DFT (PBE) predicts that Mg11Bi8 in P3m1 has a ΔEf of -0.2 eV atom⁻¹.